First-principles data

1. HfScP2 (#166): r2SCAN+SOC (remark: doubtful: it includes the strain energy of another functional's geometry) formation enthalpy -1.58 eV/atom
2. Pt3Ti2S5Se5 (#1), point defect Bi_Ti (next to 3 S and 3 Se), 1 out of 4: HSE06+D3(BJ) theoretical largest eigenvalue gap in the neighborhood of the Fermi level 0.530 eV, theoretical energy separation between the highest filled and lowest empty states 0.000 eV